First-principles data

* a free-standing (010) film of 6 cation layers cut from polar orthorhombic (Pca21) Hf0.5Zr0.5O2, polar axis c, Hf and Zr in alternate planes, with 2 × (O replaced by NH) on each face per 27 Å² cell: r2SCAN+rVV10 (remark: not checked against measurements) average Bader charge per cation in cation layer 1 from each surface, both sides averaged 2.50 e, average Bader charge per cation in cation layer 2 from each surface, both sides averaged 2.62 e, average Bader charge per cation in cation layer 3 from each surface, both sides averaged 2.67 e
* freestanding (211)-oriented antipolar Pbca HfO2 thin film with a thickness of 5 cation layers, hkl for a 10.0 × 5.2 × 5.0 Å cell, ε_biax = +1.5%, bare: r2SCAN+rVV10 (remark: not checked against measurements) average Bader charge per cation in cation layer 1 from each surface, both sides averaged 2.64 e, average Bader charge per cation in cation layer 2 from each surface, both sides averaged 2.67 e, average Bader charge per cation in cation layer 3 from each surface, both sides averaged 2.67 e
* unsupported (110) nanosheet comprising 8 cationic layers of m-ZrO2 (P21/c), O → 2 F substitution, 2 per 39 Å² on each side: r2SCAN+rVV10 (remark: not checked against measurements) average Bader charge per cation in cation layer 1 from each surface, both sides averaged 2.71 e, average Bader charge per cation in cation layer 2 from each surface, both sides averaged 2.70 e, average Bader charge per cation in cation layer 3 from each surface, both sides averaged 2.68 e, average Bader charge per cation in cation layer 4 from each surface, both sides averaged 2.67 e
* a free-standing (110) film of 5 cation layers cut from rock salt (Fm-3m) MgO, bare: r2SCAN+rVV10 (remark: not checked against measurements) average Bader charge per cation in cation layer 1 from each surface, both sides averaged 1.65 e, average Bader charge per cation in cation layer 2 from each surface, both sides averaged 1.66 e, average Bader charge per cation in cation layer 3 from each surface, both sides averaged 1.67 e
* isolated slab of 6 cation layers cleaved from bulk Fm-3m fluorite CeO2 parallel to (100), without adsorbed species: r2SCAN+rVV10 (remark: not checked against measurements) average Bader charge per cation in cation layer 1 from each surface, both sides averaged 2.32 e, average Bader charge per cation in cation layer 2 from each surface, both sides averaged 2.38 e, average Bader charge per cation in cation layer 3 from each surface, both sides averaged 2.38 e
* isolated slab of 4 cation layers cut parallel to the (001) plane of β-Ga2O3 (space group C2/m), indices in the a, b, c = 12.2, 3.0, 5.8 Å setting, adsorbate-free: r2SCAN+rVV10 (remark: not checked against measurements; it may have no barrier to the lower form; only metastable) average net cation charge from Bader analysis in cation layer 1, counted from the termination with the higher vacuum level 1.89 e, average net cation charge from Bader analysis in cation layer 2, counted from the termination with the higher vacuum level 1.95 e, average net cation charge from Bader analysis in cation layer 3, counted from the termination with the higher vacuum level 1.95 e, average net cation charge from Bader analysis in cation layer 4, counted from the termination with the higher vacuum level 1.88 e
* freestanding (101)-oriented rutile TiO2 (P42/mnm) film 4 cation layers thick, without adsorbed species: r2SCAN+rVV10 (remark: not checked against measurements) average Bader charge per cation in cation layer 1 from each surface, both sides averaged 2.29 e, average Bader charge per cation in cation layer 2 from each surface, both sides averaged 2.35 e
* theta-Al2O3 (001) slab model (space group C2/m, 6 cation layers, no substrate), hkl for a 11.8 × 2.9 × 5.6 Å cell, ε_biax = +2%, bare: r2SCAN+rVV10 (remark: not checked against measurements) average Bader charge per cation in cation layer 1 from each surface, both sides averaged 2.48 e, average Bader charge per cation in cation layer 2 from each surface, both sides averaged 2.50 e, average Bader charge per cation in cation layer 3 from each surface, both sides averaged 2.51 e